CaGd2ThAs4 (space group P2/m) by r2SCAN+rVV10 -> formation energy -1.7 eV per atom
Hf4ReRh2Ir (space group P4/mmm) by r2SCAN -> net magnetic moment 0.0 μB per atom
Hf2TiN2 (space group C2/m) by r2SCAN -> volume 13 Å³ per atom
anatase TiO2 (space group I41/amd), temperature: 300 by Boltzmann equation in the hybrid HSE06 -> mean lattice thermal conductivity at 300 K by the Boltzmann equation in HSE06 10.31 W/(m K), lattice thermal conductivity in its worst direction at 300 K by the Boltzmann equation in HSE06 6.31 W/(m K), ratio of the best direction's lattice thermal conductivity to the worst's at 300 K by the Boltzmann equation in HSE06 1.95, mean width of the phonons, as a share of their frequency, at 300 K by the Boltzmann equation in HSE06 3.74 %, share of the lattice thermal conductivity that is tunnelling between modes at 300 K by the Boltzmann equation in HSE06 6.15 % [experiment: TiO2 (anatase, I41/amd): thermal conductivity = 5.7 W/(m K) (300 nm polycrystalline sputtered film, through-thickness, electrical conductivity below 3 S/m, pulsed light heating thermoreflectance)]